According to HSE06+SOC, holes in TlCu2TaS4 in Ama2 has a thermoelectric power at 600 K and a carrier density of 1e+18 cm⁻³ of 721 μV/K, a thermoelectric power at 600 K and a carrier density of 1e+19 cm⁻³ of 523 μV/K, a thermoelectric power at 600 K and a carrier density of 1e+20 cm⁻³ of 327 μV/K and a thermoelectric power at 600 K and a carrier density of 1e+21 cm⁻³ of 148 μV/K. At the r2SCAN+SOC level, hole carriers in RhAsS4 in C2/m (remark: The undoped crystal's own electrons and holes change the coefficient by 10 μV/K or more up to 10¹⁹ per cm³ at 900 K, and the second set's often at heavier doping and lower temperature too. Those values hang on the gap, and on giving electrons and holes the same relaxation time. r2SCAN usually makes a gap too narrow. HSE06 gives these bands a gap of 1.41 eV) shows a thermoelectric power at 600 K and a carrier density of 1e+18 cm⁻³ of 784 μV/K, a thermoelectric power at 600 K and a carrier density of 1e+19 cm⁻³ of 591 μV/K, a thermoelectric power at 600 K and a carrier density of 1e+20 cm⁻³ of 393 μV/K and a thermoelectric power at 600 K and a carrier density of 1e+21 cm⁻³ of 198 μV/K. At the r2SCAN+SOC level, electron transport in ZrInCuSeS2 in Cmcm (remark: The undoped crystal's own electrons and holes change the coefficient by 10 μV/K or more up to 10¹⁸ per cm³ at 600 K and up to 10¹⁹ at 900 K, and the second set's often at heavier doping and lower temperature too. Those values hang on the gap, and on giving electrons and holes the same relaxation time. r2SCAN usually makes a gap too narrow. HSE06 gives these bands a gap of 1.06 eV) shows a thermoelectric power at 600 K and a carrier density of 1e+18 cm⁻³ of -551 μV/K, a thermoelectric power at 600 K and a carrier density of 1e+19 cm⁻³ of -489 μV/K, a thermoelectric power at 600 K and a carrier density of 1e+20 cm⁻³ of -295 μV/K and a thermoelectric power at 600 K and a carrier density of 1e+21 cm⁻³ of -113 μV/K. According to r2SCAN+SOC, hole carriers in SnBaSi2O6 in Cmcm (remark: The holes are so heavy that they may hop rather than move in bands, which the calculation assumes) has a thermoelectric power at 600 K and a carrier density of 1e+18 cm⁻³ of 813 μV/K, a thermoelectric power at 600 K and a carrier density of 1e+19 cm⁻³ of 614 μV/K, a thermoelectric power at 600 K and a carrier density of 1e+20 cm⁻³ of 416 μV/K and a thermoelectric power at 600 K and a carrier density of 1e+21 cm⁻³ of 215 μV/K. At the r2SCAN+SOC level, hole carriers in Ca3Li4Si2N6 in C2/m shows a thermoelectric power at 600 K and a carrier density of 1e+18 cm⁻³ of 674 μV/K, a thermoelectric power at 600 K and a carrier density of 1e+19 cm⁻³ of 475 μV/K, a thermoelectric power at 600 K and a carrier density of 1e+20 cm⁻³ of 279 μV/K and a thermoelectric power at 600 K and a carrier density of 1e+21 cm⁻³ of 100 μV/K. At the HSE06+SOC level, hole carriers in BaP4Te2 in Pnma shows a thermoelectric power at 600 K and a carrier density of 1e+18 cm⁻³ of 654 μV/K, a thermoelectric power at 600 K and a carrier density of 1e+19 cm⁻³ of 456 μV/K, a thermoelectric power at 600 K and a carrier density of 1e+20 cm⁻³ of 259 μV/K and a thermoelectric power at 600 K and a carrier density of 1e+21 cm⁻³ of 72 μV/K. According to r2SCAN+SOC, holes in MgTa2O6 in P321 has a thermoelectric power at 600 K and a carrier density of 1e+18 cm⁻³ of 836 μV/K, a thermoelectric power at 600 K and a carrier density of 1e+19 cm⁻³ of 637 μV/K, a thermoelectric power at 600 K and a carrier density of 1e+20 cm⁻³ of 439 μV/K and a thermoelectric power at 600 K and a carrier density of 1e+21 cm⁻³ of 240 μV/K. At the r2SCAN+SOC level, electron transport in Hf2La2O5S2 in I4/mmm shows a thermoelectric power at 600 K and a carrier density of 1e+18 cm⁻³ of -551 μV/K, a thermoelectric power at 600 K and a carrier density of 1e+19 cm⁻³ of -352 μV/K and a thermoelectric power at 600 K and a carrier density of 1e+20 cm⁻³ of -156 μV/K. At the HSE06+SOC level, electron transport in cubic Mg2Si shows a thermoelectric power at 600 K and a carrier density of 1e+18 cm⁻³ of -438 μV/K, a thermoelectric power at 600 K and a carrier density of 1e+19 cm⁻³ of -343 μV/K, a thermoelectric power at 600 K and a carrier density of 1e+20 cm⁻³ of -174 μV/K and a thermoelectric power at 600 K and a carrier density of 1e+21 cm⁻³ of -77 μV/K. At the HSE06+SOC level, electron transport in Mg2CaSb2 in P-3m1 shows a thermoelectric power at 600 K and a carrier density of 1e+18 cm⁻³ of -587 μV/K, a thermoelectric power at 600 K and a carrier density of 1e+19 cm⁻³ of -390 μV/K, a thermoelectric power at 600 K and a carrier density of 1e+20 cm⁻³ of -202 μV/K and a thermoelectric power at 600 K and a carrier density of 1e+21 cm⁻³ of -63 μV/K. According to r2SCAN+SOC, electron transport in BaInBF6 in P1 has a thermoelectric power at 600 K and a carrier density of 1e+18 cm⁻³ of -572 μV/K, a thermoelectric power at 600 K and a carrier density of 1e+19 cm⁻³ of -374 μV/K, a thermoelectric power at 600 K and a carrier density of 1e+20 cm⁻³ of -189 μV/K and a thermoelectric power at 600 K and a carrier density of 1e+21 cm⁻³ of -78 μV/K. At the HSE06+SOC level, electron transport in ordered Ba1.5Sr0.5GeO4 in P-3m1 shows a thermoelectric power at 600 K and a carrier density of 1e+18 cm⁻³ of -462 μV/K, a thermoelectric power at 600 K and a carrier density of 1e+19 cm⁻³ of -268 μV/K and a thermoelectric power at 600 K and a carrier density of 1e+20 cm⁻³ of -103 μV/K. At the HSE06 level, hole carriers in PuBr3-type NdBr3 shows a thermoelectric power at 600 K and a carrier density of 1e+18 cm⁻³ of 627 μV/K, a thermoelectric power at 600 K and a carrier density of 1e+19 cm⁻³ of 430 μV/K, a thermoelectric power at 600 K and a carrier density of 1e+20 cm⁻³ of 238 μV/K and a thermoelectric power at 600 K and a carrier density of 1e+21 cm⁻³ of 93 μV/K. According to r2SCAN+SOC, hole carriers in SnSr2Te3 in Immm (remark: The undoped crystal's own electrons and holes change the coefficient by 10 μV/K or more up to 10¹⁸ per cm³ at 900 K, and the second set's often at heavier doping and lower temperature too. Those values hang on the gap, and on giving electrons and holes the same relaxation time. r2SCAN usually makes a gap too narrow. HSE06 gives these bands a gap of 1.56 eV) has a thermoelectric power at 600 K and a carrier density of 1e+18 cm⁻³ of 678 μV/K, a thermoelectric power at 600 K and a carrier density of 1e+19 cm⁻³ of 480 μV/K, a thermoelectric power at 600 K and a carrier density of 1e+20 cm⁻³ of 281 μV/K and a thermoelectric power at 600 K and a carrier density of 1e+21 cm⁻³ of 75 μV/K. At the HSE06+SOC level, electrons in KZnAs in P63/mmc shows a thermoelectric power at 600 K and a carrier density of 1e+18 cm⁻³ of -324 μV/K, a thermoelectric power at 600 K and a carrier density of 1e+19 cm⁻³ of -148 μV/K and a thermoelectric power at 600 K and a carrier density of 1e+20 cm⁻³ of -63 μV/K. According to r2SCAN+SOC, hole carriers in NbInO4 in Pnc2 has a thermoelectric power at 600 K and a carrier density of 1e+18 cm⁻³ of 766 μV/K, a thermoelectric power at 600 K and a carrier density of 1e+19 cm⁻³ of 568 μV/K, a thermoelectric power at 600 K and a carrier density of 1e+20 cm⁻³ of 370 μV/K and a thermoelectric power at 600 K and a carrier density of 1e+21 cm⁻³ of 180 μV/K. At the HSE06+SOC level, holes in InN in F-43m shows a thermoelectric power at 600 K and a carrier density of 1e+18 cm⁻³ of 390 μV/K, a thermoelectric power at 600 K and a carrier density of 1e+19 cm⁻³ of 498 μV/K, a thermoelectric power at 600 K and a carrier density of 1e+20 cm⁻³ of 307 μV/K and a thermoelectric power at 600 K and a carrier density of 1e+21 cm⁻³ of 131 μV/K. At the HSE06+SOC level, holes in Na2Mg2FeH8 in Pbam (remark: The holes are so heavy that they may hop rather than move in bands, which the calculation assumes) shows a thermoelectric power at 600 K and a carrier density of 1e+18 cm⁻³ of 822 μV/K, a thermoelectric power at 600 K and a carrier density of 1e+19 cm⁻³ of 624 μV/K, a thermoelectric power at 600 K and a carrier density of 1e+20 cm⁻³ of 426 μV/K and a thermoelectric power at 600 K and a carrier density of 1e+21 cm⁻³ of 232 μV/K. According to HSE06+SOC, hole carriers in SnHgTl2Se4 in I-42m has a thermoelectric power at 600 K and a carrier density of 1e+18 cm⁻³ of 499 μV/K, a thermoelectric power at 600 K and a carrier density of 1e+19 cm⁻³ of 303 μV/K and a thermoelectric power at 600 K and a carrier density of 1e+20 cm⁻³ of 127 μV/K. According to HSE06+SOC, electrons in Na2S4O6·2H2O in C2 has a thermoelectric power at 600 K and a carrier density of 1e+18 cm⁻³ of -717 μV/K, a thermoelectric power at 600 K and a carrier density of 1e+19 cm⁻³ of -518 μV/K, a thermoelectric power at 600 K and a carrier density of 1e+20 cm⁻³ of -319 μV/K and a thermoelectric power at 600 K and a carrier density of 1e+21 cm⁻³ of -106 μV/K. According to HSE06+SOC, hole carriers in ordered Na0.25Li0.75NH2 in I-4 has a thermoelectric power at 600 K and a carrier density of 1e+18 cm⁻³ of 862 μV/K, a thermoelectric power at 600 K and a carrier density of 1e+19 cm⁻³ of 664 μV/K, a thermoelectric power at 600 K and a carrier density of 1e+20 cm⁻³ of 466 μV/K and a thermoelectric power at 600 K and a carrier density of 1e+21 cm⁻³ of 266 μV/K. According to HSE06+SOC, electrons in CdInPSe in R3m has a thermoelectric power at 600 K and a carrier density of 1e+18 cm⁻³ of -286 μV/K and a thermoelectric power at 600 K and a carrier density of 1e+19 cm⁻³ of -119 μV/K. According to HSE06+SOC, electrons in Ag2HgI4 in I-4 has a thermoelectric power at 600 K and a carrier density of 1e+18 cm⁻³ of -417 μV/K, a thermoelectric power at 600 K and a carrier density of 1e+19 cm⁻³ of -227 μV/K and a thermoelectric power at 600 K and a carrier density of 1e+20 cm⁻³ of -91 μV/K. At the r2SCAN+SOC level, electron transport in PbC4NH5S2 in P-1 shows a thermoelectric power at 600 K and a carrier density of 1e+18 cm⁻³ of -714 μV/K, a thermoelectric power at 600 K and a carrier density of 1e+19 cm⁻³ of -516 μV/K, a thermoelectric power at 600 K and a carrier density of 1e+20 cm⁻³ of -318 μV/K and a thermoelectric power at 600 K and a carrier density of 1e+21 cm⁻³ of -123 μV/K.